r2SCAN run on GeSb2Te4 [R3m], sheet, 2 layers (remark: doubtful) finished: electron affinity (EA) = 5.12 eV
LDA run on Al4GeO8 [C2/m], (001) surface, 15.2 Å film finished: electron affinity (EA) = 4.79 eV
PBE+rVV10L run on Pb₄SnSe₃Te₂(112̄0) surface [#160], 8.9 Å thick finished: electron affinity (EA) = 3.81 eV
LDA run on 12R-lead(II) iodide, freestanding sheet, 2 monolayers finished: electron affinity (EA) = 4.18 eV
PBE0@PBE run on HfSnS₄(110) surface [#74], 10.4 Å thick finished: electron affinity (EA) = 4.52 eV
LDA run on Al₄N₃P(112̄0) surface [#156], 6.5 Å thick finished: electron affinity (EA) = 3.53 eV
r2SCAN run on ordered GeAs₀.₅P₀.₅, Si substitutional on As (site 3 of 3) in a sheet, 16.7% Si-doped (remark: doubtful) finished: electron affinity (EA) = 4.93 eV
PBEsol run on ScTlSe2 [R-3m], (11-20) surface, 5.8 Å film finished: electron affinity (EA) = 3.88 eV
HSEsol run on HgZnTe2 [R3m], (11-20) surface, 11.1 Å film finished: electron affinity (EA) = 3.95 eV
LDA run on ordered Sn₀.₇₅Ge₀.₂₅O [#107], freestanding sheet, 2 monolayers finished: electron affinity (EA) = 3.58 eV
PBEsol run on ScAlO3 [R3m], (11-20) surface, 11.2 Å film finished: electron affinity (EA) = 2.49 eV
LDA run on Ge4Si [C2/m], (001) surface, 5.5 Å film, hydrogen-capped finished: electron affinity (EA) = 3.19 eV